First-principles data

Task: estimate the DFT (LDA) result for a neutral Se vacancy in NbWSe2Te2 (P-6m2, hexagonal) (relative to the pure elements, supercell of 24 atoms) (remark: doubtful: it includes the strain energy of another functional's geometry).
Answer: formation enthalpy 4.08 eV